First-principles data

Task: estimate the mBEEF result for a free-standing 2D crystal of BiAsSe$_3$ (R3m) (1-layer) (remark: doubtful: it includes the strain energy of another functional's geometry).
Answer: formation energy per atom -0.12 eV/atom

Q: What does r2SCAN give for Fe$_8$CoRhPt$_2$ (C2/m)?
A: The formation energy per atom is -0.20 eV/atom.

Q: What does SOGGA11 give for Ba$_4$Ta$_2$O$_9$ (P6$_3$/m) (remark: doubtful: it includes the strain energy of another functional's geometry)?
A: The formation energy per atom is -2.65 eV/atom.

Task: estimate the HSE06 result for Y$_4$C$_2$Te (R-3m) (remark: doubtful: it includes the strain energy of another functional's geometry).
Answer: formation energy per atom -0.76 eV/atom

Q: What does PBEsol give for Cr9CoIr2 (Immm)?
A: The formation energy per atom is 0.06 eV/atom.

Q: What does AM05 give for Hf$_2$ZrTiIr$_8$Zn$_4$ (Imm2) (remark: doubtful: it includes the strain energy of another functional's geometry)?
A: The formation energy per atom is -0.60 eV/atom.

Task: estimate the PET-OMat-S (machine-learned potential) result for TaNb$_2$C$_2$ (R-3m).
Answer: formation energy per atom -0.60 eV/atom

Q: What does r2SCAN+D3(BJ) give for HfZrS$_2$Te$_2$ (P2/m)?
A: The formation energy per atom is -1.43 eV/atom.

Q: What does r2SCAN+rVV10 give for Zr$_2$Co$_2$Sn (P4/mbm)?
A: The formation energy per atom is -0.37 eV/atom.

Q: What does r2SCAN give for Co$_3$Ni$_2$Cu$_2$ (R3m)?
A: The formation energy per atom is 0.04 eV/atom.

Q: What does PET-MAD-S 1.6 (machine-learned potential) give for Ge$_4$SeTe$_2$S (Cm)?
A: The formation energy per atom is -0.09 eV/atom.

Task: estimate the HSE06 result for CoPd$_2$GeSb$_7$ (P1) (remark: doubtful: it includes the strain energy of another functional's geometry).
Answer: formation energy per atom -0.12 eV/atom

Task: estimate the MS-PBEl result for Sr$_8$BiSb$_3$O$_2$ (Amm2) (remark: doubtful: it includes the strain energy of another functional's geometry).
Answer: formation energy per atom -1.55 eV/atom

Q: What does r2SCAN+rVV10 give for Ni$_5$Ru$_3$ (Amm2) (remark: doubtful: it includes the strain energy of another functional's geometry)?
A: The formation energy per atom is 0.16 eV/atom.

Q: What does r2SCAN give for LuY$_2$Fe$_3$Co$_6$ (R-3m)?
A: The formation energy per atom is -0.16 eV/atom.

Q: What does SCAN+rVV10 give for Pd$_4$BiP (Cm) (remark: doubtful: it includes the strain energy of another functional's geometry)?
A: The formation energy per atom is -0.31 eV/atom.